* oxidative attack of HO2⁻ on the Ge–H bond of the germanium model cluster GeH(GeH3)F-H in water, microsolvated by 3 additional H2O, c(etchant) = 1 mol/L, oxidation in multiple steps: ωB97M-V/SMD//B3LYP-D4 (remark: this method missed its lab check; the change with temperature is unreliable; probably too high, as this functional overestimates saddles with a long O-O bond; ωB97M-V's barriers for Ge and SiGe are far above those from measured etch rates) ΔG‡ at 80 °C (maximum rise in G from the reactants or any prior minimum) 122.2 kJ/mol, per-bond log10 TST rate (rate in s⁻¹) for 1 M etchant at T = 80 °C -5.2
* reaction Ni(acac)* → Ni* + acac* on Al/Ni-terminated NiAl(110) precovered with 12.8 Al per nm², 0.94 nm² cell, acac: acetylacetonate: harmonic transition-state theory on optB88-vdW//rev-vdW-DF2 (remark: the same calculation in rev-vdW-DF2 missed its lab check on clean surfaces' barriers; the surface itself rearranges) log10 of the site-normalized backward rate constant in s⁻¹ at unit coverages, 300 °C 3.1